When a FrTe2V(001) slab [C2/c, monoclinic] (5.6 Å film) is calculated with PBEsol, the surface energy is 0.42 J/m².
When a neutral vacancy on the Se sublattice (site 3 of 3) in AgCsPSe3 [P2_1/c, monoclinic] (24-atom cell, from the pure elements) is calculated with HSE06 (remark: doubtful: it includes the strain energy of another functional's geometry), the E_f is 0.81 eV.
We ran HSE06 on CaMgTi2O6 [Pmn21] and found that its calculated band gap is 4.12 eV.
When FeCoB2 [Amm2] is calculated with LDA, the calculated band gap is 0.00 eV.
We ran r2SCAN on P substituting for As in Ti4AuAsN2 [P-6m2] (1 in 4) and found that its electronic density of states near the Fermi level (within about 0.4 eV) is 0.459 states/eV per atom.
When Rb replacing Ba (site 2 of 2) in Ba3O9W2 [R-3m, rhombohedral] (1 in 6) is calculated with HSE06, the calculated largest energy gap near the Fermi level is 3.410 eV, the calculated electronic gap between occupied and empty levels is 0.000 eV, the net spin magnetic moment per cell is 1 μ_B and the maximum site-projected spin moment is 0.313 μ_B.
When ordered Cd0.75Hg0.25S [P-4m2, tetragonal] is calculated with r2SCAN+D3(BJ), the calculated largest energy gap near the Fermi level is 1.062 eV and the calculated electronic gap between occupied and empty levels is 1.062 eV.
As measured, undoped LiTaO3 (R3c) has a band gap of 4.7 eV. When Se replacing O in LiNbO3-type lithium tantalate (1 in 24) is calculated with HSE06, the calculated largest energy gap near the Fermi level is 3.061 eV and the calculated electronic gap between occupied and empty levels is 3.061 eV.
We ran MACE-MPA-0 (machine-learned potential) on a FeGeRh2(100) slab [I4/mmm, tetragonal] (7.9 Å film) and found that its surface energy is 1.71 J/m².
We ran r2SCAN on Se replacing S (site 6 of 6) in MgPb3S6Sn2 [P3m1, trigonal] (1 in 18) (remark: doubtful: the cells may differ in a second way, such as a distortion that only some of them made, so their differences needn't come from the stated change) and found that its substitution energy is -0.02 eV.
We ran OFR2 on neutral Pt on the Y site in Pt2YZn [P4/mmm, tetragonal] (32-atom cell) and found that its electronic density of states near the Fermi level (within about 0.4 eV) is 0.305 states/eV per atom.
We ran PBEsol on neutral Pt on the Mg site in MgPtZr2 [P4mm, tetragonal] (32-atom cell) and found that its electronic density of states near the Fermi level (within about 0.4 eV) is 0.552 states/eV per atom.